Computed values

Task: estimate the DFT-PBEsol result for the band of the bend of GeH bonded to two Ge and Si (2 modes per cell) at the reacting site before the step Si-H* + Hf(NMe2)4 → Si-Hf(NMe2)3* + HNMe2 on Si0.5Ge0.5(100)-(2×1) with the single dangling bond of every dimer atom passivated by H (supercell cross-section 1.2 nm²) (remark: not checked against measurements; one random arrangement of the alloy).
Answer: IIR per cell (E ⊥ surface) 0.3 km/mol

Q: What does HISS give for a near-interface Si vacancy in Si4O5N2/Si(001) (interface 1, 2.1 Å deep in Si, site with Si coordination number 4, μe at the VBM of Si, Si as the atomic reservoir) (remark: one site in one model; a nearby site is lower; a lower state of another sort isn't counted; a broken-symmetry spin state; not checked against measurements)?
A: The formation energy (q = 0) is 3.97 eV.